Simulation summary

| Crystal | Symmetry | Method | Result |
|---|---|---|---|
| I7Cl | No. 1 | HSE06 | calculated band gap 1.92 eV |
| HfRe2 | No. 194 | PBEsol | atomic volume 16.9 Å^3/atom |